DFT results

| Formula | Symmetry | System | Functional | Mean radial displacement of the defect's first coordination shell (positive outward) [Å] | Largest displacement of a host atom [Å] |
|---|---|---|---|---|---|
| AlGa7Sb8 | R3m, No. 160 | neutral antimony vacancy (VSb) (site 5 of 8), 48-atom cell | r²SCAN | -0.450 | 0.803 |
| GeSe4Sr3 | Pmn21, No. 31 | neutral strontium vacancy (VSr) (site 1 of 2), 32-atom cell | HSE06 | 0.290 | 0.854 |
| InTi2W | P4/mmm, No. 123 | neutral tungsten antisite on the titanium site (WTi), 32-atom cell | r²SCAN | -0.010 | 0.022 |
| Ga2Sc5Sn | Fmmm, No. 69 | neutral tin vacancy (VSn), 32-atom cell | r²SCAN | 0.018 | 0.040 |
| Ca2Ge4NiPt3 | P-4m2, No. 115 | neutral platinum vacancy (VPt) (4-fold site), 30-atom cell | r²SCAN | -0.184 | 0.215 |
| YNb2Pd9 | P4/mmm | neutral Nb-on-Pd antisite (site 3 of 4), 24-atom cell | r²SCAN | 0.029 | 0.065 |
| AgHfS4Y | Imma, No. 74 | neutral yttrium vacancy (VY), 28-atom cell | r²SCAN | -0.015 | 0.168 |
| Hf2NTaTi | P4/mmm, No. 123 | neutral hafnium vacancy (VHf), 40-atom cell | r²SCAN | 0.002 | 0.172 |
| Mg2ScCu | P4mm | neutral Cu vacancy, 32-atom cell | r²SCAN | -0.020 | 0.057 |
| CdMg4Te5 | R3m, No. 160 | neutral tellurium vacancy (VTe) (site 2 of 5), 30-atom cell | HSE06 | -0.329 | 0.475 |
| O12VW4 | I4/mmm, No. 139 | neutral tungsten vacancy (Vac_W), 34-atom cell | r²SCAN | 0.027 | 1.623 |
| AgAlBaH6 | F-43m, No. 216 | neutral silver vacancy (VAg), 36-atom cell | PBEsol | 0.117 | 0.152 |
| La4Te7 | Cmm2, No. 35 | neutral lanthanum vacancy (VLa), 33-atom cell | r²SCAN | -0.004 | 0.250 |
| NaSe8Ti5 | C2/m, No. 12 | neutral selenium vacancy (VSe) (site 4 of 4), 28-atom cell | r²SCAN | 0.441 | 0.752 |
| VAl12 | Im-3 | neutral Al vacancy, 52-atom cell | r²SCAN | -0.012 | 0.112 |
| Pt3SSe2Te3 | Cm | neutral Se-on-Te antisite (site 1 of 3), 27-atom cell | r²SCAN+rVV10 | -0.009 | 0.053 |
| Hf4Se9SnTe | Cm, No. 8 | neutral selenium vacancy (VSe) (site 9 of 9), 30-atom cell | r²SCAN+D3(BJ) | 0.332 | 0.359 |
| CaCr2HfO6 | R3, No. 146 | neutral chromium vacancy (VCr) (site 2 of 2), 40-atom cell | r²SCAN | 0.194 | 0.282 |
| Li3VF6 | C2/c | neutral Li vacancy (site 5 of 5), 60-atom cell | r²SCAN | 0.155 | 0.232 |
| Ni9Ti2Zn | P4/mmm, No. 123 | neutral nickel antisite on the titanium site (NiTi), 48-atom cell | PBEsol | -0.033 | 0.041 |
| Cd2SSe | I41/amd, No. 141 | neutral selenium vacancy (VSe), 32-atom cell | r²SCAN | 0.069 | 0.154 |
| In3IrLa3Sn2 | P31m, No. 157 | neutral iridium antisite on the indium site (IrIn), 27-atom cell | r²SCAN | -0.065 | 0.264 |
| NbO4W | I41md, No. 109 | neutral tungsten antisite on the niobium site (WNb), 36-atom cell | r²SCAN | -0.055 | 0.076 |
| Al3Cu2Ir | P4/mmm, No. 123 | neutral iridium antisite on the copper site (IrCu), 24-atom cell | r²SCAN | 0.007 | 0.052 |